First-principles data

diffusion of chlorine along the Σ5 (310)[001] symmetrical tilt grain boundary in body-centered cubic tungsten | RPBE (remark: the same calculation in r2SCAN missed its lab check) | excess energy of Cl on a substitutional site over the most favorable Cl configuration there: 0.00 eV | energy of interstitial or interstitialcy Cl above the most favourable Cl configuration there: 0.32 eV